Compound	Symmetry	System	Functional	Remark	Result
Ir1 Nb2 Si2 (100)	P4/mbm	slab thickness = 12.2 Å	rMGGAC	-	work function 4.30 eV
TaNb2Si2	P4/mbm	neutral Nb vacancy, 30-atom cell, from the pure elements	SevenNet-l3i5 (machine-learned potential)	-	formation energy 2.50 eV
YNbN2	P63/mmc	Ta substituting for Nb, 1 in 8	r2SCAN+SOC	doubtful: it includes the strain energy of another functional's geometry	substitution energy 0.07 eV
TiNb3Mo4	Pmmm	-	vdW-DF-cx	doubtful: it includes the strain energy of another functional's geometry	formation energy -0.11 eV/atom